{"compound": "bare monoclinic HfO2(-111)", "system": "band of the Hf-N stretch of N bonded to two C and Hf (mixed with the torsion of CH3 bonded to N; one mode per cell) at the reacting site after the step SiMe2(NMe2)2 → SiMe2(NMe2)* + NMe2*, 1.3 nm² cell", "method": "r2SCAN+rVV10", "remark": "not checked against measurements; the product may have lower forms; less sure, as it couples to atoms that were held", "out-of-plane IR intensity per cell [km/mol]": 3.7}
{"compound": "adsorbed CHF₃ on an unsupported WS₂ monolayer", "system": "adsorbed as the whole molecule, 0.72 per square nanometre", "method": "r2SCAN+rVV10", "surface preparation energy (distortion to the adsorption geometry) [eV]": 0.00, "adsorbate preparation energy [eV]": 0.00, "ΔE_int of the deformed adsorbate and slab [eV]": -0.19, "nonlocal dispersion contribution to the adsorption energy [eV]": -0.14, "zero-point energy change upon adsorption (ΔZPE) [eV]": 0.01, "maximum adsorbate vibrational wavenumber (harmonic approximation) [cm-1]": 3089}
{"compound": "cristobalite-like germanium diselenide", "space_group": "#122", "system": "Sn incorporated on the Se sublattice (SnSe), dopant-favourable growth limit, (Δμ_Sn, Δμ_Se) = (-0.54, -0.42) eV with respect to the elements", "method": "r2SCAN+rVV10 with HSE06 band edges", "remark": "not converged with the cell's size; an unsure finite-size correction; not checked against measurements", "defect formation energy ΔHD,q (q = +4, EF = EV) [eV]": 0.41, "defect formation energy ΔHD,q (q = +3, EF = EV) [eV]": 0.54}
{"compound": "parallel WSi₂N₄ bilayer with the top layer sliding from AbBcBbA BcCaCcB to AbBcBbA CaAbAaC stacking", "system": "under -4% biaxial strain, stacking listed bottom to top, anions in uppercase", "method": "rev-vdW-DF2", "remark": "the same calculation in r2SCAN+rVV10 missed its lab check", "Frenkel–Kontorova width of a shear-type domain wall [nm]": 8.73}
{"compound": "reaction MoCp(CO)(NO)* → MoCp(CO)* + NO* on Mo(321)", "method": "optB88-vdW//rev-vdW-DF2", "remark": "the same calculation in rev-vdW-DF2 missed its lab check", "Ea from the adsorbed reactant [eV]": 0.46}
{"compound": "Al(N(CH3)2)Br adsorbed on Al-terminated D023-ZrAl3(110)", "method": "rev-vdW-DF2", "remark": "this method missed its lab check", "formation energy E_f with respect to solid aluminum and gaseous HBr, CH₄, NH₃ and H₂ [eV]": -1.45}
{"compound": "amorphous indium-gallium oxide (1:5 In:Ga)", "system": "Ga atom (bonded to 5 O; 2.76 Å from the defect) (the lower in coupling of 2 such) at interstitial H (charge -1; as a hydroxyl; nearest metals Ga at 2.6 Å, Ga at 2.6 Å, Ga at 2.8 Å, Ga at 2.8 Å and In at 3.0 Å)", "method": "r²SCAN", "remark": "such values missed their lab check; a learned potential made the glass; the structure isn't a minimum in HSE06; metals trap two of the electrons, and in HSE06 such forms are almost never as stable as charge +1; includes a lasting rearrangement of the glass", "⁷¹Ga QCC (C_Q) [MHz]": -18.1, "EFG asymmetry parameter η": 0.79}
{"compound": "amorphous SiO_x (x = 1.75) in a supercell of composition Si₄₀O₇₀", "system": "reaction Si-Si + NH3 → Si-NH2 + H-Si of one molecule with one Si-Si bond, one bond selected for low TS energy, r = 2.37 Å, CN(attacked Si) = 3 O + 1 Si, CN(leaving Si) = 3 O + 1 Si, angles to the bond at the leaving atom 107°, 110° and 112°", "method": "transition-state theory on r2SCAN+rVV10", "remark": "not checked against measurements; the glass is a bond-switching model; no tunnelling or back reaction", "base-10 logarithm of the ZPE-inclusive rate prefactor in s⁻¹ at 25 °C": 13.8, "log10 of the reaction rate constant k in s⁻¹ at 400 °C, starting from the molecular precursor state beside the bond": -2.0, "log₁₀ of the pseudo-first-order rate constant per bond in s⁻¹, in equilibrium with gas at 1 bar and 400 °C": -5.1, "base-10 logarithm of the ZPE-inclusive rate prefactor in s⁻¹ at 400 °C": 13.0, "log10 of the reaction rate constant k in s⁻¹ at 900 °C, starting from the molecular precursor state beside the bond": 4.1, "log₁₀ of the pseudo-first-order rate constant per bond in s⁻¹, in equilibrium with gas at 1 bar and 900 °C": -0.6}
{"compound": "amorphous gallium-zinc oxide (5:1 Ga:Zn)", "system": "O atom (bonded to 2 Ga and 1 Zn at 1.82 to 2.01 Å), non-defective cell, melt-quench realization 5", "method": "r2SCAN with semicore states", "remark": "such values missed their lab check; a learned potential made the glass", "¹⁷O quadrupole coupling C_Q (eQV_zz/h) [MHz]": 5.36}
{"compound": "Ti(0001) (clean surface)", "system": "C atom (in C2H5O; bonded to 2 H, O and C) of reacted EtOH (split into C2H5O (on Ti) and H (on Ti)), coverage = 0.84/nm2", "method": "r2SCAN on r2SCAN+rVV10 geometries", "remark": "other products may be lower", "ground-state QTAIM charge of C [e]": 0.40, "Bader charge of C with the core hole (hole charge included) [e]": -0.65, "adsorbate Bader electron gain in the core-hole state (overstates charge transfer)": 0.44}
{"compound": "α-cristobalite SiO₂(101) with a single-silanol surface concentration of 4.9 × 10¹⁴ cm⁻²", "system": "reaction O-TaCl2(OH)2* + H2O → O-TaCl(OH)3* + HCl (co-reactant's ligand exchange; following O-H* + TaCl5 → O-TaCl4* + HCl and then O-TaCl4* + H2O → O-TaCl3(OH)* + HCl and then O-TaCl3(OH)* + H2O → O-TaCl2(OH)2* + HCl; the grafted Ta is bonded to one O and one OH of the surface), 1.63 nm² supercell", "method": "transition-state theory on r2SCAN+rVV10", "remark": "this method missed its lab check on barriers; the products lie above the transition state; the saddle may be that of another motion", "log10(k/s⁻¹) from the adsorbed state at 300 °C": 6.0, "log10(k/s⁻¹) from the adsorbed state at 400 °C": 7.1}
{"compound": "amorphous-phase As₂Se₃", "system": "reaction As-Se + H2 → As-H + H-Se of one molecule with one As-Se bond, one bond chosen as representative, 2.42 Å long, coordination 3 Se at the attacked As and 2 As at the leaving Se, angle at that Se 91°", "method": "PBE0-D3(BJ) on r2SCAN+rVV10 geometries", "remark": "barely checked against measurements; a learned potential made the glass; probably about 0.2 eV too low, to judge by coupled cluster on molecules; the attacked bond doesn't fully break", "barrier height ΔE‡ relative to the infinitely separated molecule and glass [eV]": 1.80, "barrier to reaction from the molecule's energetically most favourable state beside the bond [eV]": 1.82}
{"compound": "cubic iridium", "space_group": "#225", "system": "Ir interstitial at the 60° 1/2⟨110⟩ dislocation, Burgers vector b = 1/2⟨110⟩, ξ = ⟨110⟩, glide on (111), linear defect density of 1 per 8.1 Å", "method": "GGA-PBEsol", "lowest-energy site to core center distance [Å]": 1.2}
{"compound": "rutile titanium dioxide", "space_group": "#136", "system": "interstitial As atom (Asᵢ)", "method": "r2SCAN with HSE06 band edges", "remark": "a lower state may be missing; a charge may not be stable; an unsure finite-size correction; the host's gap is unsure", "transition level (3+/5+) above Ev [eV]": 2.38, "transition level (3+/5+) below Ec [eV]": 1.00}
{"compound": "free monolayer of h-BN", "system": "recoil ejection of N from the surface, kick along the outward normal to the N atom, which has 3 N-B bonds to the surface and is outermost, 4.06 nm² cell at 0 K", "method": "r²SCAN", "remark": "not checked against measurements", "ΔE for removal of neutral N to infinity (all atoms frozen) [eV]": 13.19}
{"compound": "an O vacancy near the interface of orthorhombic HfO2(100) on amorphous Al2O3", "system": "5.9 Å into the orthorhombic HfO2 from interface 1, at a site bonded to 3 Hf", "method": "HSE06", "remark": "one site in one model; the defect moves or rebonds away from this site", "total spin magnetization in charge state +2 [μ_B]": 0.00, "shortest Hf···Hf separation across the vacancy, charge state +2 [Å]": 3.40}
{"compound": "rhombohedral YOF", "space_group": "R-3m", "system": "interstitial Ni", "method": "r2SCAN with HSE06 band edges", "remark": "a lower state may be missing", "zero-phonon line (ZPL) for electron capture at q = +2 [eV]": 3.88, "relaxation energy for electron capture in charge state +2 [eV]": 1.58, "PL band width W(300 K) for electron capture by the +2 state [eV]": 0.76}
{"compound": "ZrSiO4", "space_group": "I41/amd", "system": "N on O's site, net spin 1 μB at charge +4 and 2 μB at charge +3", "method": "DD-r2SCAN", "remark": "it has rearranged away from the named sites; the same atoms are lower as another defect; one charge is never the lowest (negative U); such values missed their lab check", "Franck–Condon shift dFC in charge state +3, from the geometry of charge state +4 [eV]": 0.48}
{"compound": "NH₂NH on Cp-precovered Ru(10-15) (1.8 Cp/nm²)", "system": "surface cell area 1.69 nm²", "method": "optB88-vdW//rev-vdW-DF2", "remark": "the same calculation in rev-vdW-DF2 missed its lab check on clean surfaces", "formation energy relative to NH₃(g) and H₂(g) [eV]": 0.24}
{"compound": "AuAl2", "space_group": "Fm-3m", "system": "free-standing 0.59 nm diameter [100] nanowire, 9 atoms per repeat, as Al6Au3", "method": "PBEsol on rescaled r2SCAN geometries", "remark": "partly reconstructed from the ideal cut; run without spin, though it may be magnetic", "density of states at the Fermi level [states/(eV atom)]": 0.847}
{"compound": "Ni3Si", "space_group": "Pm-3m", "system": "dissolved Cr, rich limits set by the pure elements or spontaneous vacancies, ignoring other compounds", "method": "PBEsol on r2SCAN geometries", "remark": "the same calculation in r2SCAN missed its lab check; this route is in doubt", "activation energy for Ni-vacancy-mediated diffusion at equilibrium under Ni-rich conditions, referenced to the most stable site [eV]": 3.46, "equilibrium activation energy for diffusion by the Ni vacancy mechanism, relative to its most stable site (Si-rich limit) [eV]": 2.03}
{"compound": "Hf₀.₅Zr₀.₅O₂ with the monoclinic P21/c structure, Mg acceptors on 6.25% of the cation sublattice, O-site vacancies (3.12%) providing charge compensation", "system": "εxx = εyy = -2% referred to the polar phase's (111) plane, this phase's own lowest-energy orientation, one SQS realization, Hf₁₅Zr₁₅Mg₂O₆₂", "method": "r²SCAN", "remark": "not checked against measurements; the monoclinic phase is strongly distorted", "mean static dielectric constant at fixed strain": 21.3, "static relative permittivity perpendicular to the film, strain fixed, long axis ~55° and twofold axis ~55° from the normal, normal in its acute angle": 20.8, "mean high-frequency relative permittivity": 4.58, "smallest principal static relative permittivity, strain-clamped": 16.7, "intermediate principal static κ at fixed strain": 21.1, "largest principal static dielectric constant at fixed strain": 26.2}
{"compound": "reaction AlH2(iPr-amd)* → AlH2* + iPr-amd* on Al-terminated Ni2Al3(10-11)", "system": "iPr-amd: N,N'-diisopropylacetamidinate", "method": "rev-vdW-DF2", "d(Al–N) at the transition state for the bond being cleaved [Å]": 2.68, "magnitude of the imaginary frequency at the transition state in the rigid-slab approximation [cm-1]": 73, "net atomic Bader charges summed over the adsorbate in the transition state [e]": -0.89, "ZPE(TS) − ZPE(reactant state) [eV]": 0.03}
{"compound": "tetragonal molybdenum disilicide", "space_group": "#139", "system": "free-standing (001) slab, 1.17 nm thick,, atomic layers: 9, termination: Si on Mo (both surfaces), as-cut outer layer spacing: 1.29 Å, adsorbate: N (ordered, top surface), coverage: 9.7 atoms/nm², temperature: 300 K, current direction: [010]", "method": "RPBE on rescaled r2SCAN geometries", "remark": "not checked against measurements", "G_ball/W [G₀/nm]": 5.05, "area-specific ballistic conductance G_bal/A [×10¹⁵ S/m²]": 0.331, "area-normalized ballistic conductance relative to bulk": 2.96, "conductivity normalised by its bulk value at the same constant τ": 1.83, "ballistic conductance relative to the clean film along the same crystal direction": 1.39}
{"compound": "(111)-oriented polar orthorhombic ZrO₂ (space group Pca2_1) between short-circuited (0001)-oriented ruthenium electrodes", "system": "6 cation planes thick, hcp Ru strained to fit the film, abrupt single-domain model, polarization counted from cubic fluorite, with 1/2 O added and 1/2 H added for each outermost cation at its top interface, polarized away from the top interface", "method": "r2SCAN+rVV10", "remark": "not checked against measurements", "out-of-plane polarization Pz of the film's central structure, evaluated at zero field with cubic fluorite as the reference [μC/cm²]": 30.6, "electric flux density at the center of the film [μC/cm²]": 30.3, "through-thickness strain in the middle of the film relative to bulk strained to the same in-plane lattice [%]": -0.1, "average out-of-plane polar cation–anion displacement in the bulk [Å]": 0.17}
{"compound": "ferroelectric LiTaO3", "space_group": "R3c", "system": "Be on Ta's site", "method": "DD-RSH-CAM", "remark": "a charge may not be stable", "double donor level (+/2+) above Ev [eV]": 2.72, "double donor level (+/2+) below Ec [eV]": 3.82, "donor level (0/+) above Ev [eV]": 2.74, "donor level (0/+) below Ec [eV]": 3.80}
{"compound": "amorphous In-Ga-Zn oxide (In:Ga:Zn = 1:3:2)", "system": "Ga atom (bonded to 4 O; 3.35 Å from the defect) (the higher in coupling of 2 such) at interstitial H (charge -1; as H on metal; nearest metals Ga at 1.8 Å, In at 1.9 Å, Ga at 3.1 Å, Ga at 3.3 Å and Ga at 3.3 Å)", "method": "r²SCAN", "remark": "such values missed their lab check; a learned potential made the glass; usually not the lowest form at this charge; includes a lasting rearrangement of the glass", "⁷¹Ga QCC (C_Q) [MHz]": 13.9, "EFG asymmetry parameter η": 0.63}
{"compound": "amorphous In-Ga-Zn-O (In:Ga:Zn = 4:1:1)", "system": "In atom (bonded to 5 O and 1 H; to 6 O without the defect; 2.08 Å from the defect) at an O vacancy holding one H (charge +1; as H on metal; the missing O was bonded to 2 In, 1 Ga and 1 Zn; nearest metals Ga at 1.6 Å, Zn at 2.1 Å, In at 2.4 Å, In at 2.5 Å and Ga at 3.2 Å)", "method": "LAK on r2SCAN geometries", "remark": "such values missed their lab check, which had only other elements; a learned potential made the glass", "¹¹⁵In NQCC (C_Q) [MHz]": -157}
{"compound": "alpha-alumina", "space_group": "#167", "system": "interstitial Fe atom (Feᵢ), RTA at 300 K, q = +1, S = 3/2, n_def = 1×10²⁰ cm⁻³, without phonon–carrier scattering", "method": "r2SCAN + T-matrix and Boltzmann transport", "remark": "this method missed its lab check on dopants that give free carriers; the defect's scattering is probably a little low; leaves out scattering by the defect's spin or reorientation", "frequency below which phonons contribute 50% of κL [THz]": 3.9, "MFP below which phonons contribute 50% of the lattice thermal conductivity [nm]": 52}
{"compound": "Si2CN4", "space_group": "Aea2", "system": "Ba on Si's site", "method": "r2SCAN with HSE06 band edges", "remark": "a further charge may be stable", "q_max (stable charge states) [e]": 0.00, "lowest stable net charge [e]": -2}
{"compound": "rutile tin dioxide", "space_group": "#136", "system": "Ta-Zn pair (TaSn–ZnSn), ground-state configuration in each charge state", "method": "HSEsol", "remark": "not checked against measurements", "V_rel (q = 0) [Å^3]": -0.1}
{"compound": "half-monolayer (2×1) phase of O in triply coordinated sites on W(110)", "system": "C atom (in C6H18N3Ti; bonded to 3 H and N; one of 6 alike) of the adsorbed product of the step Ti(NMe2)4 → Ti(NMe2)3* + NMe2*, coverage = 0.88/nm2", "method": "RPBE ΔSCF on r2SCAN+rVV10 geometries", "remark": "its lab check passed, but had no case like this; the product may have lower forms", "C 1s binding energy (referenced to the Fermi level, calibrated to one measured line) [eV]": 285.20}